A freestanding sheet of ordered MoSSe0.5Te0.5 [No. 12] (thickness 1 layer) was studied in r2SCAN+rVV10, where its formation energy equals -0.7 eV per atom.